Cu2GeSe3 in Cmc21, #36, (100) face, d_slab = 17.5 Å | r2SCAN meta-GGA | surface energy γ: 0.3 J m⁻²
chalcopyrite AgGaTe2 | revPBE0 | computed widest DOS gap near the Fermi level EF: 1.796 eV | computed E_gap (HOMO-LUMO): 1.796 eV [expt.: band gap = 1.32 eV (chalcopyrite, direct)]
LaYTl2S4 (lanthanum yttrium thallium sulfide) in P2/m, #10, neutral La_Tl center (site 1 of 2), 32-atom supercell, elemental reference states | LAK (remark: doubtful: it includes the strain energy of another functional's geometry) | E_form: -0.9 eV
intermetallic AgAuSn2 in Pnnm, #58 | DFT (PBEsol) | density of states N(E) averaged over approximately EF ± 0.4 eV: 0.344 states/eV per atom | formation energy referenced to the P63/mmc phases of AuSn and AgSn: -10.50 meV/atom
ScSbSeTe2, As_Se center in a sheet, 1 in every 4 substituted | N12 (remark: doubtful) | work function: 4.7 eV
intermetallic Ca2MgAg3Al4 in C222, #21 | DFT (PBEsol) | density of states N(E) averaged over approximately EF ± 0.4 eV: 0.500 states/eV per atom
Ca3PdGa3Ge2 (calcium palladium gallium germanide) in P-62m, #189, (10-10) face, d_slab = 6.0 Å | r2SCAN meta-GGA | mean nearest-neighbour distance: 2.773 Å | film thickness t from the outermost nuclear positions: 5.113 Å | shortest interatomic distance d_min: 2.676 Å
In2Ga2STe3 in R3m, #160, (11-20) face, d_slab = 4.1 Å | HISS | CBM depth below vacuum: 4.5 eV
Ti5Te4 (titanium telluride) in I4/m, #87, Ce_Ti center (12-fold site), 1 in every 15 substituted | r2SCAN meta-GGA | density of states N(E) averaged over approximately EF ± 0.4 eV: 0.832 states/eV per atom
intermetallic Sr2Zn7In in P-4m2, #115, neutral V_Zn center (site 1 of 5), 30 atoms/cell | DFT-LDA | density of states N(E) averaged over approximately EF ± 0.4 eV: 0.485 states/eV per atom
NiAl2O4 in Fd-3m, Ge substituting for Al, 1 in 16 | DFT (PBEsol) | substitution energy: 3.7 eV
orthorhombic BeSiN2 in Pna21, #33, (010) face, d_slab = 5.7 Å | PET-OMat-S (machine-learned potential) | surface energy γ: 2.2 J m⁻²
chalcopyrite GaAlAs2, (110) face, d_slab = 18.0 Å | mBEEF | CBM depth below vacuum: 4.2 eV
GdPd2O4 (gadolinium palladium oxide) in I41/a, #88, neutral C_i center, 28 atoms/cell | DFT (PBEsol) | largest host-atom relaxation distance: 1.024 Å
CuAsTe3 in Cmc21, (110) surface, 12.4 Å film | DFT-LDA (remark: doubtful: it includes the strain energy of another functional's geometry) | surface energy γ: 0.3 J m⁻²
Mg2Pb3Se3TeS in Imm2, #44 | SCAN+rVV10 | strong-absorption onset (α = 10 μm⁻¹): 1.770 eV | optical reflectivity at a wavelength of 589 nm: 45.58 % | refractive index at 589 nm: 4.840 | optical extinction coefficient at a wavelength of 589 nm: 1.212 | refractive index at 193 nm: 1.385 | optical extinction coefficient at a wavelength of 193 nm: 1.573
BaBOF3 in P21/c, #14, Se_F center (site 2 of 3), 1 in every 24 substituted | DFT (PBEsol) (remark: doubtful: two programs disagree under PBEsol) | maximum local spin moment: 0.714 μB
hexagonal FeGe in P6/mmm, #191, (10-11) face, d_slab = 10.6 Å | DFT (PBEsol) | work function: 4.8 eV
Al5N3As2 in C2, #5 | DFT-LDA (remark: doubtful: it includes the strain energy of another functional's geometry) | formation energy: -1.0 eV atom⁻¹
Pb3CdSSe3 in Cm, #8, (010) face, d_slab = 6.3 Å | r2SCAN meta-GGA | valence band maximum below the vacuum level: 4.8 eV
hexagonal Pd2Si | DFT (PBEsol) | computed band gap Eg: 0.0 eV [expt.: band gap = 0 eV (a metal, no gap)]
intermetallic Pt5PdCu6 in P2/m, #10, Co_Pt center (next to 8 Cu and 4 Pt), 1 in every 10 substituted | PET-OMat-S (machine-learned potential) | substitution energy: 0.7 eV
CsKPdH4 (cesium potassium palladium hydride) in I-4m2, #119 | AM05 (remark: doubtful) | hole effective mass (harmonic mean over directions): 8.236 mₑ
intermetallic PtCu2Al in I-4m2, #119, neutral Cu_Pt center, 32 atoms/cell | mBEEF | density of states N(E) averaged over approximately EF ± 0.4 eV: 0.335 states/eV per atom
SrAuP (strontium gold phosphide) in Pmmm, #47 | DFT (PBEsol) | density of states N(E) averaged over approximately EF ± 0.4 eV: 0.244 states/eV per atom | G_Hill: 39.29 GPa | Hill-averaged Young's modulus: 99.78 GPa | Poisson's ratio (Voigt–Reuss–Hill average): 0.270
Mg5Rh4Ga2 in P-1 | DFT (PBEsol) | bulk modulus: 108 GPa
alpha-UH2O4, N_O center (2-fold site), 1 in every 24 substituted | DFT (PBEsol) | unit-cell parameter a: 4.188 Å | b lattice parameter: 10.15 Å | c lattice constant: 6.792 Å | mean distance between the dopant and its 2 nearest neighbours: 1.735 Å | relative change in mean atomic volume: -0.248 %
BaAgSb (barium silver antimonide) in I41md, #109, (100) face, d_slab = 4.7 Å | HSE06 hybrid DFT (remark: doubtful: it includes the strain energy of another functional's geometry) | surface energy γ: 0.6 J m⁻²
intermetallic TiCr2Mn in F-43m, #216 | vdW-DF2 | density of states N(E) averaged over approximately EF ± 0.4 eV: 0.767 states/eV per atom
intermetallic TaCuAl2 in P4/mmm, #123, neutral Al_Cu center, 32 atoms/cell | SCAN | density of states N(E) averaged over approximately EF ± 0.4 eV: 0.289 states/eV per atom
intermetallic Au2AgIn2 in Pmmn, #59, (100) face, d_slab = 9.2 Å | WC | work function: 4.5 eV
HfTi2O (hafnium titanium oxide) in Cmmm, #65 | SevenNet-l3i5 (machine-learned potential) | lowest zone-center optical phonon frequency (negative if imaginary): 131.4 cm⁻¹